Calculated properties

crystal; method; remark; result
Pa-3 RuSe2(100) on Fd-3m Si(100); r²SCAN+rVV10; -; "shortest interatomic distance across the interface 2.30 Å; dipole-induced potential shift at the interface -0.319 eV"
cubic CdS(110) grown on monoclinic Cu2SiS3(010); r²SCAN+rVV10 with HSE06 band edges; -; "valence band offset ΔEv (positive if lower in Cu2SiS3) -1.11 eV; conduction band offset ΔEc (positive if lower in Cu2SiS3) -1.50 eV"
SiO2(001) (P4_12_12) with a rutile RuO2(110) overlayer; r²SCAN+rVV10; -; shortest interatomic distance across the interface 1.64 Å
Ag(111) on Li3PO4(010); r²SCAN+rVV10; this method failed a lab check: a work of adhesion's change between two substrates; "ideal work of separation 0.530 J/m^2; Wad (capped at 2γ_metal) 0.527 J/m^2; wetting angle θ 125 degrees"